Calculated properties

* AuYSr in P4/nmm, 197Au Mössbauer spectrum: DFT-r2SCAN QS(Au) -1.23 mm/s, V_zz(Au) -11.6 ×10²¹ V/m², asymmetry parameter η of the Au EFG tensor 0.00
* CuIrRh in P4/nmm, 193Ir Mössbauer spectrum: DFT-r2SCAN QS(Ir) -0.17 mm/s, V_zz(Ir) -1.11 ×10²¹ V/m², asymmetry parameter η of the Ir EFG tensor 0.00
* IrRuZr6 in I4/mmm: DFT-r2SCAN V_zz(Ir) -2.81 ×10²¹ V/m², asymmetry parameter η of the Ir EFG tensor 0.00
* calcite CaCO3 in R-3c, at 300 K: DFT-r2SCAN 4ph percentage of the scattering rate of heat-carrying modes 17, coherences' conductivity κ_C as a percentage of total lattice thermal conductivity 12
* PtPd3Ti4 in Pmmm: DFT-r2SCAN V_zz(Pt) -7.34 ×10²¹ V/m², asymmetry parameter η of the Pt EFG tensor 0.28
* TiMgSiO5 in Cc, conduction electrons: HSE06 with spin–orbit coupling 900 K Seebeck coefficient when doped to 1e+18 carriers per cubic centimeter -822 μV K⁻¹, 900 K Seebeck coefficient when doped to 1e+19 carriers per cubic centimeter -623 μV K⁻¹, 900 K Seebeck coefficient when doped to 1e+20 carriers per cubic centimeter -425 μV K⁻¹, 900 K Seebeck coefficient when doped to 1e+21 carriers per cubic centimeter -230 μV K⁻¹
* BaMg2CoGa in P4/mmm: r2SCAN with spin–orbit coupling local orbital moment on Co for spin quantisation along the a axis 0.070 μ_B
* IrPSe in Pca21: DFT-r2SCAN V_zz(Ir) -4.91 ×10²¹ V/m², asymmetry parameter η of the Ir EFG tensor 0.62, modulus of the iridium nuclear quadrupole coupling e²Qq/h 96.9 MHz, highest nuclear quadrupole resonance frequency of iridium 51.5 MHz
* La2Ag3Au2 in C2/m, 197Au Mössbauer spectrum: DFT-r2SCAN QS(Au) 2.32 mm/s, V_zz(Au) 21.7 ×10²¹ V/m², asymmetry parameter η of the Au EFG tensor 0.23
* BiSb3Te6 in R3m, hole transport: r2SCAN with spin–orbit coupling (remark: The undoped crystal's own electrons and holes change the coefficient by 10 μV/K or more up to 10¹⁹ per cm³ at 300 K, up to 10¹⁹ at 600 K and up to 10²⁰ at 900 K, and the second set's often at heavier doping and lower temperature too. Those values hang on the gap, and on giving electrons and holes the same relaxation time. r2SCAN usually makes a gap too narrow. HSE06 gives these bands a gap of 0.13 eV) highest power factor normalised by the relaxation time at 300 K 19 ×10¹⁰ W/(m K² s), highest power factor normalised by the relaxation time at 600 K 30 ×10¹⁰ W/(m K² s), highest power factor normalised by the relaxation time at 900 K 37 ×10¹⁰ W/(m K² s)
* MnCaB4 in Cmmm: r2SCAN with spin–orbit coupling Mn orbital magnetic moment (spin quantization axis along b) -0.003 μ_B, local orbital moment on Mn for spin quantisation along the a axis -0.004 μ_B
* BaHgI4 in I41/amd: r2SCAN+rVV10 modulus of the mercury nuclear quadrupole coupling e²Qq/h 86.7 MHz, highest nuclear quadrupole resonance frequency of mercury 43.4 MHz
* Sn3Au2PdCa3 in P-62m, 197Au Mössbauer spectrum: DFT-r2SCAN QS(Au) 3.43 mm/s, V_zz(Au) 32.3 ×10²¹ V/m², asymmetry parameter η of the Au EFG tensor 0.00
* layered LiFeO2 in R-3m: r2SCAN with spin–orbit coupling μ_orb of Fe (spins ∥ c) 0.016 μ_B, μ_orb of O (spins ∥ c) 0.002 μ_B, local orbital moment on Fe for spin quantisation along the a axis 0.015 μ_B, local orbital moment on O for spin quantisation along the a axis 0.002 μ_B
* BaNaBO3 in C2/m, evaluated at temperature T = 300 K: DFT-r2SCAN 4ph percentage of the scattering rate of heat-carrying modes 11, coherences' conductivity κ_C as a percentage of total lattice thermal conductivity 15
* Fe4ZnF12 in C2/m: r2SCAN+U shifted to the HSE06 gap photon energy at which the direct absorption coefficient reaches 10 μm⁻¹ 4.48 eV
* 1T-HfS2 in P-3m1, substitutional Ta on the Hf site (TaHf): r2SCAN+rVV10 with HSE06 band edges N_unpaired (q = -1) 2
* NbFe2Pt in P4/mmm: r2SCAN with spin–orbit coupling anisotropy constant K 0.56 MJ/m³, E_MAE 0.097 meV per magnetic atom, anisotropy field B_a 2.3 T, hardness parameter κ 1.37, theoretical (BH)_max 75 kJ/m³
* BiVTi in I4/mmm: r2SCAN with spin–orbit coupling μ_orb of Ti (spins ∥ c) -0.025 μ_B
* Cu9Pt2Pd in P4/mmm: DFT-r2SCAN V_zz(Pt) -0.23 ×10²¹ V/m², asymmetry parameter η of the Pt EFG tensor 0.00
* a-Si–La–P–O (29.7 at.% Si, 2 at.% La, 1.7 at.% P and 66.6 at.% O): r2SCAN+U with HSE06's shift (remark: a learned potential made the glass) theoretical band gap energy by the Tauc method 6.845 eV, n(633 nm) 1.516
* HgNa3Cs in P21/m: DFT-r2SCAN V_zz(Hg) -8.37 ×10²¹ V/m², asymmetry parameter η of the Hg EFG tensor 0.40
* AlMnLa3Se7 in P63: r2SCAN with spin–orbit coupling μ_orb of Mn (spins ∥ c) 0.016 μ_B, local orbital moment on Mn for spin quantisation along the a axis 0.017 μ_B
* IrRuLa6 in R-3: DFT-r2SCAN V_zz(Ir) 0.64 ×10²¹ V/m², asymmetry parameter η of the Ir EFG tensor 0.00, modulus of the iridium nuclear quadrupole coupling e²Qq/h 12.7 MHz, highest nuclear quadrupole resonance frequency of iridium 6.33 MHz
* In3Ir2RhY3 in P-62m, 193Ir Mössbauer spectrum: DFT-r2SCAN QS(Ir) 4.36 mm/s, V_zz(Ir) 28.3 ×10²¹ V/m², asymmetry parameter η of the Ir EFG tensor 0.00
* Pt3FeKO8 in Cm: DFT-r2SCAN T_MFA 191 K, Weiss temperature -211 K, spin-wave bandwidth 19 meV, max. magnon speed 8.9 km s⁻¹
* dehydroxylated pyrophyllite (Al2Si4O11) in P-1, at 300 K: r2SCAN+rVV10 lattice thermal conductivity along the a axis 12 W/(m K), κ_L,b 12 W/(m K)
* Al3IrCa2 in P63/mmc: DFT-r2SCAN V_zz(Ir) -11.5 ×10²¹ V/m², asymmetry parameter η of the Ir EFG tensor 0.00
* NaBC6H3F5 in P21, electrons: HSE06 with spin–orbit coupling 300 K Seebeck coefficient when doped to 1e+21 carriers per cubic centimeter -11 μV K⁻¹
* W2Mn2Fe2GaAl in P-4m2: DFT-r2SCAN antiferromagnetic ordering temperature 1200 K, T_MFA 1520 K, Weiss temperature -792 K, spin-wave bandwidth 735 meV, max. magnon speed 130 km s⁻¹, spin-wave velocity along the slowest direction 110 km s⁻¹
* FeCrB in Ima2: r2SCAN with spin–orbit coupling Cr orbital magnetic moment (spin quantization axis along b) -0.003 μ_B, μ_orb of Cr (spins ∥ c) -0.001 μ_B, μ_orb of Fe (spins ∥ c) 0.036 μ_B
* PuScTl2Se4 in P2/m: r2SCAN+rVV10 shifted to the HSE06 gap direct absorption coefficient at 589 nm 7.7 per μm, ideal solar cell efficiency η (thickness L = 0.5 μm, direct absorption) 17.4 %